{"compound": "Pb2LaNbS6", "space_group": "Pmm2", "method": "PBEsol", "mass per unit volume [g/cm^3]": 4.867, "average nearest-neighbour interatomic distance [Å]": 2.504, "a [Å]": 4.834, "lattice constant b [Å]": 9.399, "unit cell dimension c [Å]": 6.297, "average S nearest-neighbor distance [Å]": 2.467}
{"compound": "orthorhombic Ga3PN2", "space_group": "Cmc21", "method": "PBE", "mass per unit volume [g/cm^3]": 5.193, "average nearest-neighbour interatomic distance [Å]": 2.053, "a [Å]": 10.33, "lattice constant b [Å]": 5.933, "unit cell dimension c [Å]": 5.595, "P–neighbour distance averaged over the 4 closest atoms [Å]": 2.346}
{"compound": "cubic ordered BaTe0.75S0.25", "space_group": "Pm-3m", "method": "PBEsol", "mass per unit volume [g/cm^3]": 5.054, "average nearest-neighbour interatomic distance [Å]": 3.408, "a [Å]": 6.817, "S–neighbour distance averaged over the 6 closest atoms [Å]": 3.408, "Te–neighbour distance averaged over the 6 closest atoms [Å]": 3.408}
{"compound": "monoclinic SnCSi6", "space_group": "Pm", "method": "PBEsol", "mass per unit volume [g/cm^3]": 3.306, "average nearest-neighbour interatomic distance [Å]": 2.159, "a [Å]": 6.180, "lattice constant b [Å]": 3.749, "unit cell dimension c [Å]": 6.487, "interaxial angle β in the conventional cell [°]": 90.18}
{"compound": "In2S2Te", "space_group": "C2", "method": "PBE", "mass per unit volume [g/cm^3]": 5.335, "average nearest-neighbour interatomic distance [Å]": 2.645, "a [Å]": 12.00, "lattice constant b [Å]": 6.981, "unit cell dimension c [Å]": 7.341, "interaxial angle β in the conventional cell [°]": 121.5}
{"compound": "monoclinic ordered CdGe0.5Si0.5O3", "space_group": "P21/c", "method": "r2SCAN", "mass per unit volume [g/cm^3]": 7.163, "average nearest-neighbour interatomic distance [Å]": 1.909, "a [Å]": 5.153, "lattice constant b [Å]": 5.184, "unit cell dimension c [Å]": 8.945, "interaxial angle β in the conventional cell [°]": 125.1}
{"compound": "orthorhombic AgCrTiS4", "space_group": "Imma", "method": "r2SCAN", "mass per unit volume [g/cm^3]": 4.150, "average nearest-neighbour interatomic distance [Å]": 2.434, "a [Å]": 7.196, "lattice constant b [Å]": 7.325, "unit cell dimension c [Å]": 10.20, "Ag–neighbour distance averaged over the 4 closest atoms [Å]": 2.445}
{"compound": "orthorhombic IrPtO4", "space_group": "Pmmm", "method": "PBE", "mass per unit volume [g/cm^3]": 11.22, "average nearest-neighbour interatomic distance [Å]": 1.991, "a [Å]": 3.213, "lattice constant b [Å]": 6.440, "unit cell dimension c [Å]": 6.457, "Ir–neighbour distance averaged over the 6 closest atoms [Å]": 2.009}
{"compound": "triclinic ordered Al0.625In0.375P0.5As0.5", "space_group": "P1", "method": "r2SCAN", "mass per unit volume [g/cm^3]": 3.989, "average nearest-neighbour interatomic distance [Å]": 2.434, "a [Å]": 7.021, "lattice constant b [Å]": 8.096, "unit cell dimension c [Å]": 8.097, "In–neighbour distance averaged over the 4 closest atoms [Å]": 2.571}
{"compound": "CuAu-ordered GaAs0.5P0.5", "method": "PBE", "mass per unit volume [g/cm^3]": 4.583, "average nearest-neighbour interatomic distance [Å]": 2.420, "P–neighbour distance averaged over the 4 closest atoms [Å]": 2.405, "As–neighbour distance averaged over the 4 closest atoms [Å]": 2.465}
{"compound": "Na3LiAgCl3Br2", "space_group": "Imm2", "method": "PBEsol", "mass per unit volume [g/cm^3]": 3.409, "average nearest-neighbour interatomic distance [Å]": 2.748, "a [Å]": 3.967, "lattice constant b [Å]": 5.608, "unit cell dimension c [Å]": 19.70, "Na–neighbour distance averaged over the 6 closest atoms [Å]": 2.828}
{"compound": "orthorhombic SrAg2Au3", "space_group": "Cmmm", "method": "PBE", "mass per unit volume [g/cm^3]": 11.25, "average nearest-neighbour interatomic distance [Å]": 2.922, "a [Å]": 5.666, "lattice constant b [Å]": 9.968, "unit cell dimension c [Å]": 4.675, "Ag–neighbour distance averaged over the 6 closest atoms [Å]": 2.846}
{"compound": "triclinic BiSbAsPO10", "space_group": "P1", "method": "PBE", "mass per unit volume [g/cm^3]": 4.985, "average nearest-neighbour interatomic distance [Å]": 1.738, "a [Å]": 5.442, "lattice constant b [Å]": 5.660, "unit cell dimension c [Å]": 7.331, "As–neighbour distance averaged over the 4 closest atoms [Å]": 1.721}
{"compound": "monoclinic InAlO3", "space_group": "Cm", "method": "PBE", "mass per unit volume [g/cm^3]": 5.439, "average nearest-neighbour interatomic distance [Å]": 1.912, "a [Å]": 12.30, "lattice constant b [Å]": 3.179, "unit cell dimension c [Å]": 5.968, "interaxial angle β in the conventional cell [°]": 96.86}
{"compound": "orthorhombic ordered HfSn0.5Ge0.5O4", "space_group": "Immm", "method": "PBEsol", "mass per unit volume [g/cm^3]": 8.069, "average nearest-neighbour interatomic distance [Å]": 1.973, "a [Å]": 6.242, "lattice constant b [Å]": 6.656, "unit cell dimension c [Å]": 6.700, "Ge–neighbour distance averaged over the 6 closest atoms [Å]": 1.937}
{"compound": "monoclinic Al3Ga3As4P2", "space_group": "Cm", "method": "PBEsol", "mass per unit volume [g/cm^3]": 4.113, "average nearest-neighbour interatomic distance [Å]": 2.402, "a [Å]": 17.23, "lattice constant b [Å]": 3.961, "unit cell dimension c [Å]": 7.926, "interaxial angle β in the conventional cell [°]": 103.3}